Calculated properties

gas-phase reaction BMeF2 → BMeF + F / PBE0-D3(BJ) / B-F bond distance to the departing ligand in the reactant complex 1.323 Å / total WMBO to the leaving ligand 0.98 / relaxed force constant of the bond that breaks 658 N/m / net Bader charge on the leaving group in the reactant -0.84 e / electronic bond dissociation energy without fragment relaxation 711 kJ mol⁻¹